DFT (PBEsol) predicts that the Co$_{2}$CuNi (11-20) surface (space group P3m1) (4.9-Å-thick slab) has a surface energy of 2.66 J/m². hybrid DFT (HSE06) gives the (11-20) surface of MgCd2Zn2Se5 (space group R3m) (4.1 Å film) a surface energy of 0.27 J/m². DFT (LDA) gives the C$_{4}$Ge$_{3}$Si (010) surface (space group Cm) (16.3-Å-thick slab) (remark: doubtful: it includes the strain energy of another functional's geometry) a surface energy of 1.03 J/m². DFT (r2SCAN) gives the (111) surface of Pt3O4 (space group Pm-3n) (6.4 Å film) a surface energy of 1.70 J/m². r2SCAN+rVV10 predicts that the Al$_{3}$Ge$_{2}$NiY$_{3}$ (10-10) surface (space group P-62m) (11.9-Å-thick slab) has a surface energy of 1.32 J/m². MS2 predicts that the O$_{4}$SbTl (010) surface (space group Cmmm) (10.8-Å-thick slab) (remark: doubtful: it includes the strain energy of another functional's geometry) has a surface energy of 0.42 J/m². MACE-MPA-0 (machine-learned potential) predicts that the CLa$_{6}$N$_{2}$ (100) surface (space group P-1) (10.7-Å-thick slab) (remark: doubtful) has a surface energy of 0.65 J/m². mBEEF predicts that the AgMg$_{2}$Ni (110) surface (space group P4/mmm) (10.8-Å-thick slab) (remark: doubtful: it includes the strain energy of another functional's geometry) has a surface energy of 1.10 J/m².